Computed values

We ran GGA-PBEsol on the neutral indium self-interstitial (In<sub>i</sub>) in trigonal InAs (P3m1) (36-atom cell) and found that its largest shift of a host atom is 0.224 Å.
We ran GGA-PBE on Bi substituting for Si in Si2N2O (Cmc21) (25% Bi) and found that its lattice constant a is 9.570 Å, its lattice constant b is 5.678 Å, its lattice constant c is 5.106 Å, its mean distance from the doped site to its 4 nearest neighbours is 2.212 Å and its change in volume per atom is 12.49 %.